PtRb2As2 (P21/c, no. 14) was studied in r2SCAN, where its computed band gap equals 0.00 eV.
Zn2CaP2 (P-3m1, no. 164) was studied in LAK, where its computed band gap equals 1.48 eV.
FeAgCl3 (Cc, no. 9) was studied in HSE06, where its computed band gap equals 3.49 eV.
Ir2As (Fm-3m, no. 225) (non-spin-polarized) was studied in r2SCAN, where its computed band gap equals 0.00 eV.
Within HSEsol, RbAuS (Cmcm) is found to have a computed band gap of 2.76 eV.
Within HSE06, GaKH2 (Cmcm, no. 63) is found to have a computed band gap of 1.80 eV.
Na2GeN2 (I-42d, no. 122) was studied in HSEsol, where its computed band gap equals 3.00 eV.
Zr2ScLiO6 (Pmn21, no. 31) was studied in HSE06, where its computed band gap equals 5.70 eV.
NbBr4 (C2/m, no. 12) was studied in HSE06, where its computed band gap equals 1.83 eV.
Within r2SCAN+rVV10, Pt3PdK2O6 (R-3m, no. 166) is found to have a computed band gap of 0.09 eV.
Within r2SCAN, Co6NiRh (P-6m2) is found to have a computed band gap of 0.00 eV.
Within r2SCAN, RhGe3AsP2 (Cm) is found to have a computed band gap of 0.72 eV.
FeMgSrH5 (I4/mmm, no. 139) was studied in HSE06, where its computed band gap equals 1.82 eV.
Na2Zn2W3O12 (P1) was studied in r2SCAN, where its computed band gap equals 4.22 eV.
Cr2V3Se6 (R-3) was studied in HSE06, where its computed band gap equals 1.33 eV.
Within HSE06, GaInLi2S4 (Pc, no. 7) is found to have a computed band gap of 3.73 eV.